Simulation summary

compound & symmetry & system & theory & remark & result \\
\hline
BeAl2SiN4 & I-42m & Sn substituting for Al, 1 in 16 & OFR2 & doubtful: it includes the strain energy of another functional's geometry & ΔE$_{sub}$ 5.79 eV \\
Mg2TiPd9 & P4/mmm & neutral Pd vacancy (site 2 of 4), 48-atom cell, from the pure elements & TM & doubtful: it includes the strain energy of another functional's geometry & formation energy 1.74 eV \\
Sr$_2$Pd & I4/mcm & - & PET-MAD-S 1.6 (machine-learned potential) & - & K$_0$ 29 GPa \\
SrS$_6$ & C2/c & - & DFT (PBEsol) & - & K$_0$ 15 GPa \\
Pt$_2$Cu (001) & Cmcm & film thickness 9.7 Å & WC & - & density of states within about 0.2 eV of the Fermi energy 1.083 states/eV per atom \\
SrCu$_2$SiS$_4$ & I$\bar{4}$2m & Bi-for-Si substitution, site fraction 1/4 & r2SCAN meta-GGA & - & ΔE$_{sub}$ 3.37 eV \\
Fe$_5$Si$_2$Ge & I4/mmm & - & DFT (PBEsol) & - & volume 10.6 Å3/atom \\
Cs$_2$KCdF$_6$ & C2/m & neutral Cs vacancy, relative to the pure elements, supercell of 30 atoms & DFT (PBEsol) & - & formation energy 6.11 eV \\
La$_4$Sn$_3$ & I$\bar{4}$3d & neutral interstitial C, 28-atom host supercell, Sn-rich regime & r2SCAN meta-GGA & - & formation energy 1.62 eV \\
YbAgSe2 & P212121 & Hg substituting for Ag, 1 in 8 & SevenNet-0 (machine-learned potential) & - & ΔE$_{sub}$ -0.57 eV \\
ScBiO$_3$ & R$\bar{3}$ & neutral Bi vacancy, relative to the pure elements, supercell of 30 atoms & r2SCAN meta-GGA & - & formation energy 4.19 eV \\
TiMnTe$_4$ & P$\bar{3}$m1 & Nb-for-Ti substitution, site fraction 1/4 & HSE06 hybrid DFT & - & largest local spin magnetic moment μ$_{spin}$ 3.961 μ_B \\
ordered Sn$_{0.25}$Ge$_{0.25}$Si$_{0.5}$O$_2$ & P$\bar{4}$ & - & DD-r2SCANH & - & calculated widest gap in the density of states around E$_F$ 8.370 eV; calculated HOMO-LUMO energy gap ΔE$_{HL}$ 8.370 eV \\
Zr2CS MAX phase & P63/mmc & neutral Zr vacancy, 32-atom cell, from the pure elements & vdW-DF-C09 & doubtful: it includes the strain energy of another functional's geometry & formation energy 5.25 eV \\
Ta5VPt2 & P-4m2 & - & DFT (PBEsol) & - & volume 16.5 Å3/atom \\
Zr5Pb3Sn & P63/mcm & In substituting for Sn, 1 in 4 & DFT (PBEsol) & - & ΔE$_{sub}$ 0.54 eV \\
RhHg2 & P4/mmm & Cd substituting for Hg, 1 in 16 & DFT (PBEsol) & - & density of states within about 0.4 eV of the Fermi energy 0.413 states/eV per atom \\
Rb$_4$RhO$_4$ & C2/m & - & HSE06 hybrid DFT & - & volume 21.6 Å3/atom \\
Ca$_4$GeS$_5$ & I4 & - & PET-OMAD-S (machine-learned potential) & - & K$_0$ 57 GPa \\
Ba$_4$Zn$_2$AgAl & Pmm2 & - & r2SCAN meta-GGA & - & formation energy per atom -0.20 eV atom⁻¹ \\
Y$_8$RuCu$_2$ & - & slab model of the (110) surface, ~10 Å thick, indexed on the ordered crystal's axes, outermost Y replaced by Gd & r2SCAN meta-GGA & - & net magnetization 0.85 μ_B/atom \\
Cu2ZnGeTeSe3 & Cm & - & PET-MAD-S 1.6 (machine-learned potential) & - & volume 23.1 Å3/atom \\
La$_2$Ru$_2$Ga$_2$C & - & slab model of the (100) surface, ~13 Å thick, indexed on the ordered crystal's axes, outermost Ga replaced by Al & DFT (PBEsol) & - & average nearest-neighbor distance ⟨d$_{NN}$⟩ 2.278 Å; out-of-plane distance between the outermost atoms 11.50 Å; substituent–host NN distance in the slab 2.461 Å \\
BaPtPdIn$_2$ (100) & P4/nmm & film thickness 9.5 Å & DFT (PBEsol) & doubtful: the cells may differ in a second way, such as a distortion that only some of them made, so their differences needn't come from the stated change & surface formation energy 0.78 J m-2 \\
Y$_4$BiAsTe$_2$ & P2/m & neutral Bi vacancy, relative to the pure elements, supercell of 32 atoms & DFT (PBEsol) & - & formation energy 2.69 eV \\
Ca$_2$CdO$_3$ (001) & Immm & film thickness 5.0 Å & DFT-LDA & - & ionisation energy 2.75 eV \\
L12 TaRh$_3$ & - & Sn-for-Rh substitution, site fraction 1/24 & HSEsol & - & density of states within about 0.4 eV of the Fermi energy 0.354 states/eV per atom \\
Sc$_4$Rh$_2$Ga & R$\bar{3}$m & - & r2SCAN meta-GGA & - & density of states within about 0.4 eV of the Fermi energy 0.549 states/eV per atom \\
ordered MoS$_{1.25}$Se$_{0.5}$Te$_{0.25}$ & Pm & two-dimensional structure, 3 layers thick & HISS & - & electron effective mass m* 0.44 m0 \\
Sn$_3$S$_2$Se$_4$ & - & neutral antisite Se on the Sn sublattice (next to 4 S and 2 Se) in a sheet, relative to the pure elements, supercell of 27 atoms & DFT-LDA & doubtful: it includes the strain energy of another functional's geometry & formation energy 1.67 eV \\
Pd7Sn & Fm-3m & Al substituting for Sn, 1 in 4 & OFR2 & - & ΔE$_{sub}$ -0.48 eV \\
TiRuP & P31m & Te-for-P substitution (next to 6 Ru and 3 Ti), site fraction 1/9 & DFT (PBEsol) & - & density of states within about 0.4 eV of the Fermi energy 0.674 states/eV per atom \\